Within r2SCAN+U, Co5SbO8 (space group C2/c) is found to have an elastic stiffness constant C11 of 280 GPa, an elastic stiffness constant C12 of 124 GPa, an elastic stiffness constant C13 of 108 GPa, an elastic stiffness constant C22 of 251 GPa, an elastic stiffness constant C23 of 114 GPa and an elastic stiffness constant C33 of 264 GPa.
Within DFT-r2SCAN, Fe4Ir (space group I4/m) is found to have an elastic stiffness constant C16 of 23.5 GPa.